Simulation summary

[ωB97M-V//ωB97X-D3(BJ)] gaseous SiF2(OH)2, name: difluorodihydroxysilane: O 2p contribution to the hole orbital after ionisation without geometry relaxation = 90 %, F 2p contribution to the hole orbital after ionisation without geometry relaxation = 9 %, hole-orbital RMS radius (vertical ionisation) = 1.6 Å
[ωB97M-V//ωB97X-D3(BJ)] gaseous InCl2(OCH2CF3), name: dichloro(2,2,2-trifluoroethoxo)indium: O 2p contribution to the hole orbital after ionisation without geometry relaxation = 76 %, H 1s contribution to the hole orbital after ionisation without geometry relaxation = 8 %, C 2p contribution to the hole orbital after ionisation without geometry relaxation = 5 %, Cl 3p contribution to the hole orbital after ionisation without geometry relaxation = 4 %, hole-orbital RMS radius (vertical ionisation) = 1.4 Å
[ωB97M-V//ωB97X-D3(BJ)] gaseous SiMe3(OAc), name: (acetato)trimethylsilane: O 2p contribution to the hole orbital after ionisation without geometry relaxation = 84 %, C 2p contribution to the hole orbital after ionisation without geometry relaxation = 10 %, hole-orbital RMS radius (vertical ionisation) = 1.5 Å
[ωB97M-V//ωB97X-D3(BJ)] gaseous Ge(OH)(acac), name: (acetylacetonato)(hydroxo)germanium: O 2p contribution to the hole orbital after ionisation without geometry relaxation = 38 %, Ge 4s contribution to the hole orbital after ionisation without geometry relaxation = 26 %, Ge 4p contribution to the hole orbital after ionisation without geometry relaxation = 19 %, C 2p contribution to the hole orbital after ionisation without geometry relaxation = 12 %, hole-orbital RMS radius (vertical ionisation) = 2.0 Å
[ωB97M-V//ωB97X-D3(BJ)] gaseous MoO2Cl(OH), name: chloro(hydroxo)dioxomolybdenum: O 2p contribution to the hole orbital after ionisation without geometry relaxation = 96 %, hole-orbital RMS radius (vertical ionisation) = 1.6 Å
[ωB97M-V//ωB97X-D3(BJ)] gaseous tBuCHO, name: 2,2-dimethylpropanal: O 2p contribution to the hole orbital after ionisation without geometry relaxation = 63 %, C 2p contribution to the hole orbital after ionisation without geometry relaxation = 21 %, H 1s contribution to the hole orbital after ionisation without geometry relaxation = 14 %, hole-orbital RMS radius (vertical ionisation) = 1.6 Å
[ωB97M-V//ωB97X-D3(BJ)] gaseous nPrCHO, name: butanal: O 2p contribution to the hole orbital after ionisation without geometry relaxation = 68 %, C 2p contribution to the hole orbital after ionisation without geometry relaxation = 16 %, H 1s contribution to the hole orbital after ionisation without geometry relaxation = 14 %, hole-orbital RMS radius (vertical ionisation) = 1.4 Å
[ωB97M-V//ωB97X-D3(BJ)] gaseous Ge(OEt)4, name: tetraethoxygermane: O 2p contribution to the hole orbital after ionisation without geometry relaxation = 74 %, C 2p contribution to the hole orbital after ionisation without geometry relaxation = 17 %, H 1s contribution to the hole orbital after ionisation without geometry relaxation = 7 %, hole-orbital RMS radius (vertical ionisation) = 2.1 Å
[ωB97M-V//ωB97X-D3(BJ)] gaseous P(OMe)3, name: trimethoxyphosphine: O 2p contribution to the hole orbital after ionisation without geometry relaxation = 40 %, P 3p contribution to the hole orbital after ionisation without geometry relaxation = 30 %, P 3s contribution to the hole orbital after ionisation without geometry relaxation = 19 %, C 2p contribution to the hole orbital after ionisation without geometry relaxation = 5 %, hole-orbital RMS radius (vertical ionisation) = 1.7 Å
[ωB97M-V//ωB97X-D3(BJ)] gaseous GaCl(OH)2, name: chlorodihydroxogallium: O 2p contribution to the hole orbital after ionisation without geometry relaxation = 99 %, hole-orbital RMS radius (vertical ionisation) = 1.7 Å
[ωB97M-V//ωB97X-D3(BJ)] gaseous Cu(OH), name: hydroxocopper: O 2p contribution to the hole orbital after ionisation without geometry relaxation = 71 %, Cu 3d contribution to the hole orbital after ionisation without geometry relaxation = 27 %, hole-orbital RMS radius (vertical ionisation) = 1.2 Å
[ωB97M-V//ωB97X-D3(BJ)] gaseous dioxane, name: 1,4-dioxane: O 2p contribution to the hole orbital after ionisation without geometry relaxation = 64 %, C 2p contribution to the hole orbital after ionisation without geometry relaxation = 20 %, H 1s contribution to the hole orbital after ionisation without geometry relaxation = 12 %, hole-orbital RMS radius (vertical ionisation) = 1.8 Å